Calculated properties

(11-20) ordered CdS0.5Se0.5 surface (P3m1), 6.3 Å film / PBEsol / mean nearest-neighbour (NN) spacing: 2.500 Å / film thickness t from the outermost nuclear positions: 4.654 Å / minimum interatomic distance: 2.440 Å
IrSi (iridium monosilicide) (P213), (001) facet, 9.5 Å film / r2SCAN / mean nearest-neighbour (NN) spacing: 2.420 Å / film thickness t from the outermost nuclear positions: 7.665 Å / minimum interatomic distance: 2.386 Å
(11-20) Nb2CN surface (R-3m), 6.3 Å film / PBEsol / mean nearest-neighbour (NN) spacing: 2.089 Å / film thickness t from the outermost nuclear positions: 4.739 Å / minimum interatomic distance: 2.041 Å
(010) AgCu2Sn surface (P21/m), 6.5 Å film / LDA / mean nearest-neighbour (NN) spacing: 2.603 Å / film thickness t from the outermost nuclear positions: 4.742 Å / minimum interatomic distance: 2.488 Å
TiO2 (titanium dioxide) (Pnma), (001) facet, 9.0 Å film / r2SCAN / mean nearest-neighbour (NN) spacing: 1.845 Å / film thickness t from the outermost nuclear positions: 7.781 Å / minimum interatomic distance: 1.789 Å
BAs (boron arsenide), (110) slab, about 14 Å thick, with N for the outermost As / PBEsol / mean nearest-neighbour (NN) spacing: 1.889 Å / vertical height h between the lowest and highest atoms: 10.64 Å / distance from a substituent to the closest unsubstituted atom of the slab: 1.514 Å
(100) SrCu2O3 surface (Cmmm), 3.9 Å film / PBEsol / mean nearest-neighbour (NN) spacing: 1.936 Å / film thickness t from the outermost nuclear positions: 2.270 Å / minimum interatomic distance: 1.829 Å
ZrTe2 (P-3m1), sheet, 2 layers / PBE+D3(BJ) / mean nearest-neighbour (NN) spacing: 2.891 Å / vertical height h between the lowest and highest atoms: 10.26 Å / mean interlayer d-spacing: 6.596 Å
(001) scheelite hafnium germanate surface, 10.6 Å film / PBE / mean nearest-neighbour (NN) spacing: 1.850 Å / film thickness t from the outermost nuclear positions: 9.786 Å / minimum interatomic distance: 1.794 Å
(0001) trigonal tellurium surface, 10.0 Å film / PBE (remark: doubtful) / mean nearest-neighbour (NN) spacing: 2.807 Å / minimum interatomic distance: 2.724 Å
Janus SnSSe, two-dimensional crystal, 4 layers / PBE+D3(BJ) / mean nearest-neighbour (NN) spacing: 2.639 Å / vertical height h between the lowest and highest atoms: 20.89 Å / mean interlayer d-spacing: 5.940 Å
(010) CoNiGe2 surface (Pmc21), 11.9 Å film / PBE / mean nearest-neighbour (NN) spacing: 2.330 Å / film thickness t from the outermost nuclear positions: 10.49 Å / minimum interatomic distance: 2.296 Å
(11-20) ordered In0.2Ga0.4Al0.4As surface (R3m), 4.1 Å film / PBEsol / mean nearest-neighbour (NN) spacing: 2.421 Å / film thickness t from the outermost nuclear positions: 2.886 Å / minimum interatomic distance: 2.396 Å
(010) monoclinic calcium carbide-II surface, 4.1 Å film / PBEsol / mean nearest-neighbour (NN) spacing: 1.648 Å / film thickness t from the outermost nuclear positions: 2.960 Å / minimum interatomic distance: 1.259 Å
(110) MoTi surface (Pm-3m), 6.6 Å film / PBEsol / mean nearest-neighbour (NN) spacing: 2.664 Å / film thickness t from the outermost nuclear positions: 4.348 Å / minimum interatomic distance: 2.650 Å
(111) vacancy-ordered double perovskite cesium tin(IV) iodide surface, 20.0 Å film / r2SCAN / mean nearest-neighbour (NN) spacing: 3.157 Å / film thickness t from the outermost nuclear positions: 17.01 Å / minimum interatomic distance: 2.874 Å
(001) η-AuSn4 surface (Ccce), 10.0 Å film / PBE / mean nearest-neighbour (NN) spacing: 2.824 Å / film thickness t from the outermost nuclear positions: 8.921 Å / minimum interatomic distance: 2.766 Å
tetragonal WSi2 (I4/mmm), (110) surface, 9.0 Å film / LDA / mean nearest-neighbour (NN) spacing: 2.508 Å / film thickness t from the outermost nuclear positions: 6.865 Å / minimum interatomic distance: 2.479 Å
(110) CoAuAgGa surface (P4mm), 6.1 Å film / PBEsol / mean nearest-neighbour (NN) spacing: 2.505 Å / film thickness t from the outermost nuclear positions: 4.519 Å / minimum interatomic distance: 2.301 Å
(110) YSc2In2N5 surface (C2/m), 9.4 Å film / PBE / mean nearest-neighbour (NN) spacing: 2.151 Å / film thickness t from the outermost nuclear positions: 8.816 Å / minimum interatomic distance: 1.967 Å
L10 NiFe (P4/mmm), (101) surface, 10.1 Å film / PBEsol / mean nearest-neighbour (NN) spacing: 2.445 Å / film thickness t from the outermost nuclear positions: 8.045 Å / minimum interatomic distance: 2.434 Å
PtZnO2 (P4/nmm), sheet, 3 layers / rev-vdW-DF2 / mean nearest-neighbour (NN) spacing: 2.060 Å / vertical height h between the lowest and highest atoms: 16.17 Å / mean interlayer d-spacing: 6.219 Å
MnAu4 (I4/m), (110) surface, 9.1 Å film / PBEsol / mean nearest-neighbour (NN) spacing: 2.742 Å / film thickness t from the outermost nuclear positions: 7.899 Å / minimum interatomic distance: 2.690 Å
Sb6SSe2Te6 (Cm), two-dimensional crystal, 1 layer / PBE+D3(BJ) / mean nearest-neighbour (NN) spacing: 2.911 Å / vertical height h between the lowest and highest atoms: 7.298 Å / lattice constant a: 7.183 Å
(11-20) Li2ZnSi3 surface (P3m1), 8.1 Å film / PBE / mean nearest-neighbour (NN) spacing: 2.485 Å / film thickness t from the outermost nuclear positions: 6.524 Å / minimum interatomic distance: 2.335 Å
TaN (tantalum nitride), (10-10) slab, about 8 Å thick, with W for the outermost Ta / PBEsol / mean nearest-neighbour (NN) spacing: 2.060 Å / vertical height h between the lowest and highest atoms: 5.512 Å / distance from a substituent to the closest unsubstituted atom of the slab: 2.034 Å
AgCuBr2 (R3m), (11-20) surface, 4.2 Å film / PBE / mean nearest-neighbour (NN) spacing: 2.451 Å / film thickness t from the outermost nuclear positions: 2.719 Å / minimum interatomic distance: 2.386 Å
(100) ordered W0.5Mo0.5 surface (Cmmm), 9.5 Å film / PBE / mean nearest-neighbour (NN) spacing: 2.662 Å / film thickness t from the outermost nuclear positions: 7.638 Å / minimum interatomic distance: 2.630 Å
(010) ordered Sn0.5Ge0.5O2 surface (P21/c), 7.0 Å film / PBE / mean nearest-neighbour (NN) spacing: 1.905 Å / film thickness t from the outermost nuclear positions: 6.740 Å / minimum interatomic distance: 1.822 Å
(010) HfTaSi surface (Amm2), 3.5 Å film / PBE / mean nearest-neighbour (NN) spacing: 2.641 Å / film thickness t from the outermost nuclear positions: 3.467 Å / minimum interatomic distance: 2.590 Å
(11-20) PbSi5 surface (P3m1), 4.0 Å film / PBEsol / mean nearest-neighbour (NN) spacing: 2.461 Å / film thickness t from the outermost nuclear positions: 3.136 Å / minimum interatomic distance: 2.339 Å
(11-20) PdTeSe surface (P3m1), 5.9 Å film / PBE / mean nearest-neighbour (NN) spacing: 2.548 Å / film thickness t from the outermost nuclear positions: 3.702 Å / minimum interatomic distance: 2.461 Å